compound; system; functional; remark; surface stress component parallel to the 5.22 Å lattice vector (positive = tensile) [N/m]; surface stress perpendicular to the 5.22 Å cell edge (tensile positive) [N/m]; abs. shear surface stress (along the 5.22 Å cell axis) [N/m]
substrate-free HfO2 film with a thickness of 8 cation layers, cut parallel to the (011) plane of the polar Pca21 crystal; polar axis [001], 37 Å² surface cell with 1 × (N substituted for O on the P+ surface, H⁺ adsorbed on the P− surface); r2SCAN+rVV10; not checked against measurements; -0.37; 4.52; 0.13